Computed values

LuCuOTe (space group P4/nmm) | vdW-DF2 | computed direct gap Eg,dir: 1.062 eV
calcium peroxide (space group C2/c), -3% (001) biaxial strain | revTPSS | computed band-gap energy: 3.29 eV
NaHTe (space group C2) | PET-OMAD-S (machine-learned potential) (remark: without LO-TO splitting) | maximum zone-center phonon frequency (no LO-TO splitting): 1992 cm⁻¹
PbBe7S5Se3 (space group P3m1) | DFT (PBEsol) | computed band-gap energy: 0.00 eV